DFT results

compound	symmetry	system	experimental value	theory	remark	result
Ga4P2AsSb	#111	-	-	PBEsol	-	volume per atom 22.7 Å³/atom
CrNiSe2	#164	at 2.5 gigapascals	-	PBEsol	-	magnetic moment per atom 0.57 μ_B/atom
MnPtNiGe	F-43m	-	-	PBE	-	mean density of states in a window of roughly ±0.2 eV centred on EF 0.582 states/eV per atom; average Fermi velocity 4.818 10⁵ m/s; near-EF spin polarization -18.47 %; max. atomic spin moment ms 3.557 μ_B
TlGaSb2	#123	-	-	PBEsol	without LO-TO splitting	highest-frequency Γ mode without LO–TO splitting 93 cm-1
Ca2LaCP	P4mm	+1.5% biaxial strain in the (001) plane, other dimensions held	-	WC	-	mean density of states in a window of roughly ±0.2 eV centred on EF 0.094 states/eV per atom
AsSbSTe2	-	freestanding sheet, ε_biax = +3% in plane	-	LAK	doubtful	E_vac − E_CBM 5.40 eV
YAlO3	R-3c	+0.5% uniaxial strain along [0001]	-	HSE06@PBE	-	calculated Eg 7.05 eV
face-centered cubic Ti	-	-	Ti (α (hcp), P63/mmc): bulk modulus 105.1 GPa	PBEsol	-	bulk modulus K 117 GPa